Calculated properties

Q: What does r2SCAN+rVV10 give for CsNaCrCl<sub>6</sub> (P312) (remark: doubtful: the run may have ended in a false, metastable or unconverged electronic or spin state)?
A: The density of states within about 0.2 eV of the Fermi level is 0.854 states/eV per atom and the spin polarisation near the Fermi level is 90.19 %.

Q: What does TASK give for LuCu<sub>4</sub>In (F-43m)?
A: The density of states within about 0.2 eV of the Fermi level is 0.085 states/eV per atom.

Task: estimate the MS2 result for antiperovskite Mn<sub>3</sub>InN (Pm-3m).
Answer: density of states within about 0.2 eV of the Fermi level 0.619 states/eV per atom, spin polarisation near the Fermi level -69.74 % and largest spin moment on one atom 3.103 μB

Task: estimate the rSCAN result for HfNbC<sub>2</sub> (R-3m) (+2% biaxial strain in the (11-20) plane) (remark: doubtful: the average over energy may be far from the value at the Fermi level itself, and can even change the other way).
Answer: density of states within about 0.2 eV of the Fermi level 0.323 states/eV per atom

Q: What does LDA give for Y<sub>6</sub>O (P-31m)?
A: The density of states within about 0.2 eV of the Fermi level is 1.458 states/eV per atom.

Q: What does LDA give for MgZrIrCo (F-43m)?
A: The density of states within about 0.2 eV of the Fermi level is 0.345 states/eV per atom and the mean Fermi velocity is 3.459 10⁵ m/s.

Q: What does GGA-PBEsol give for Co<sub>5</sub>Al<sub>4</sub>Ge (P4/mmm) (-0.5% uniaxial strain along [001])?
A: The density of states within about 0.2 eV of the Fermi level is 0.537 states/eV per atom, the spin polarisation near the Fermi level is 27.29 %, the largest spin moment on one atom is 0.539 μB, the energy relative to the unstrained cell is 0.248 meV/atom and the uniaxial stress, positive in tension is -0.826 GPa.

Task: estimate the LDA result for RhNi<sub>2</sub>Co<sub>3</sub> (P4/mmm).
Answer: density of states within about 0.2 eV of the Fermi level 1.455 states/eV per atom, spin polarisation near the Fermi level -51.22 % and largest spin moment on one atom 1.669 μB

Q: What does GGA-PBEsol give for TiRu<sub>3</sub> (Pm-3m)?
A: The density of states within about 0.2 eV of the Fermi level is 1.166 states/eV per atom and the mean Fermi velocity is 4.336 10⁵ m/s.

Q: What does LDA give for BaLiSi (P6<sub>3</sub>/mmc)?
A: The density of states within about 0.2 eV of the Fermi level is 1.515 states/eV per atom.

Q: What does WC give for Cu<sub>3</sub>SbS<sub>4</sub> (P-43m) (+2.4% uniaxial strain along [111])?
A: The density of states within about 0.2 eV of the Fermi level is 0.294 states/eV per atom.

Q: What does r²SCAN give for Ti2TaNbC4 (Pmm2)?
A: The density of states within about 0.2 eV of the Fermi level is 0.284 states/eV per atom.